According to SevenNet-0 (machine-learned potential), the (101̄0) hexagonal palladium silicide surface (film thickness 16.8 Å) has a surface energy of 1.05 J/m2.

At the r²SCAN+D3(BJ) level, the (112̄0) ordered AlP₀.₅Sb₀.₅ surface (space group #160) (film thickness 14.4 Å) shows a surface energy of 0.77 J/m2.

At the GGA-PBE level, the (010) Ga₂InAs₃ surface (space group #44) (film thickness 12.5 Å) shows a surface energy of 0.53 J/m2.

According to GGA-PBE, the (010) Sn₂Si₂Ge₃C surface (space group #8) (film thickness 5.8 Å) has a surface energy of 0.40 J/m2.